Task: estimate the SCAN+rVV10 result for a lithium dopant on a magnesium site (LiMg) in magnesium sesquicarbide in C2/m (substituted fraction x = 1/24) (remark: doubtful: it includes the strain energy of another functional's geometry).
Answer: substitution energy E_sub 0.7 eV

Task: estimate the r²SCAN+D3(BJ) result for a gallium dopant on a zinc site (GaZn) in Sr2ZnIn2 in C2/m (substituted fraction x = 1/6).
Answer: D(E) averaged from about 0.4 eV below to about 0.4 eV above E_F 0.588 states/eV per atom

Task: estimate the PBEsol result for Si31Cl in R3m.
Answer: lattice parameter along the a axis 15.41 angstrom and lattice parameter c 9.484 angstrom

Task: estimate the BEEF-vdW result for barium thioaluminate in I422.
Answer: electron band mass 0.63 m_0

Task: estimate the r2SCAN result for a platinum dopant on a palladium site (PtPd) in MnPdO4 in P21/c (substituted fraction x = 1/6).
Answer: total spin magnetic moment of the cell 0.000 Bohr magnetons and largest atomic spin magnetic moment 2.529 Bohr magnetons

Task: estimate the HISS result for Ba3NiO5 in I4/mcm.
Answer: largest atomic spin magnetic moment 2.140 Bohr magnetons

Q: What does PBEsol give for the (100) surface of Ta5Pt in C2/m (9.6 Å film)?
A: The surface formation energy is 3.6 J/m2.

Q: What does LDA give for RbUAuSe3 in Cmcm?
A: The net spin moment is 0.3 μB per atom.

Task: estimate the r²SCAN+D3(BJ)-ATM result for SnGeSSe3 in P21/m.
Answer: hole effective mass (harmonic mean over directions) 0.476 m_0

Q: What does rev-vdW-DF2 give for a neutral Cd interstitial in CdHg2Zn3S6 in P3m1 (48-atom cell)?
A: The calculated electronic gap between occupied and empty levels is 0.094 eV.

Q: What does PBEsol give for a (001)-oriented Ni5GeAs2 surface in Immm (11.2 Å thick film)?
A: The surface formation energy is 1.3 J/m2.

Task: estimate the r2SCAN result for a neutral vacant tin site (VSn) in Sr3PdSn3Bi2 in P31m (27-atom supercell, referenced to the pure elements).
Answer: formation energy 0.4 eV

Task: estimate the PBEsol result for a (10-10)-oriented Zn2Al7 surface in P-31m (16.9 Å thick film).
Answer: work function Φ 4.1 eV

Q: What does r2SCAN give for a (101) film of TiHg (≈14 Å thick, Hg → Ag substitution at the outermost Hg sites)?
A: The net spin moment is 0.7 μB per atom.

Q: What does PET-OMat-S (machine-learned potential) give for HfTi3N4Se2 in Cm?
A: The bulk elastic modulus is 144 GPa.

Q: What does HSE06 give for the (001) surface of alpha-cristobalite BeF2 in P41212 (5.0 Å film)?
A: The average nearest-neighbor distance is 1.463 angstrom, the slab thickness d between the centres of the outermost atoms is 4.002 angstrom and the min. internuclear distance is 1.401 angstrom.

Q: What does DSH give for La2OS2 in Ibam?
A: The calculated largest E_g near the Fermi energy is 2.350 eV and the calculated electronic gap between occupied and empty levels is 2.350 eV.

Q: What does HSE06 give for AgZnTe2 in I-42d (remark: doubtful: it includes the strain energy of another functional's geometry)?
A: The heat of formation is -0.2 eV/atom.

Task: estimate the PBEsol result for a (001) film of HfGe (≈10 Å thick, Ge → Si substitution at the outermost Ge sites).
Answer: D(E) averaged from about 0.2 eV below to about 0.2 eV above E_F 0.311 states/eV per atom

Task: estimate the PBEsol result for neutral nickel on the lanthanum site (NiLa) in La2Ni3AuAs4 in P-4m2 (30-atom supercell, referenced to the pure elements).
Answer: formation energy 4.9 eV

Q: What does r²SCAN+D3(BJ) give for a neutral vacant titanium site (VTi) (site 1 of 2) in ordered Hf0.2Ti0.8S2 in P-3m1 (45-atom supercell)?
A: The average outward displacement of the defect's nearest neighbors is -0.200 angstrom and the largest displacement magnitude among host-lattice atoms is 0.831 angstrom.

Task: estimate the PBEsol result for BaMoSbO6 in P312.
Answer: bulk elastic modulus 85 GPa

Task: estimate the DD-RSH-CAM result for a gadolinium dopant on a lanthanum site (GdLa) in Na2LaO6I in R-3 (substituted fraction x = 1/7).
Answer: calculated largest E_g near the Fermi energy 6.538 eV, calculated electronic gap between occupied and empty levels 6.538 eV, total spin magnetic moment of the cell 7 Bohr magnetons and largest atomic spin magnetic moment 6.981 Bohr magnetons

Task: estimate the HSE06+D3(BJ) result for Ge substituting for S in β-GaS in P63/mmc (1 in 16) (remark: doubtful).
Answer: calculated largest E_g near the Fermi energy 0.738 eV
When undoped GaS (P63/mmc) is measured, the band gap is 2.5 eV.

Task: estimate the PBEsol result for MgZrPdCu in F-43m.
Answer: bulk elastic modulus 123 GPa

Task: estimate the vdW-DF-C09 result for the (001) surface of Pt2Ni in I41/amd (22.8 Å film).
Answer: D(E) averaged from about 0.2 eV below to about 0.2 eV above E_F 1.604 states/eV per atom, spin polarisation of the electronic states near the Fermi level -47.17 % and largest atomic spin magnetic moment 0.815 Bohr magnetons

Q: What does PET-MAD-S 1.6 (machine-learned potential) give for a (11-20)-oriented CaPtAs surface in P-6m2 (8.4 Å thick film)?
A: The surface formation energy is 1.1 J/m2.

Task: estimate the PBEsol result for Ta substituting for Zr in Zr2CuAl5 in Pbam (1 in 8).
Answer: substitution energy E_sub 1.1 eV

Q: What does MACE-MPA-0 (machine-learned potential) give for Cd substituting for Ga (14-fold site) in Ru3PtGa4 in R-3m (1 in 16)?
A: The substitution energy E_sub is 1.6 eV.

Q: What does LDA give for a neutral vacant zinc site (VZn) (site 1 of 2) in Zn3GeSb4 in I-42m (32-atom supercell, referenced to the pure elements) (remark: doubtful: it includes the strain energy of another functional's geometry)?
A: The formation energy is 1.7 eV.

Q: What does PET-MAD-S 1.6 (machine-learned potential) give for a neutral vacant carbon site (VC) in Ta4AuSiC2 in P-6m2 (32-atom supercell, referenced to the pure elements)?
A: The formation energy is 2.3 eV.

Task: estimate the rev-vdW-DF2 result for HfSnS2Te2 in P2/m.
Answer: heat of formation -0.7 eV/atom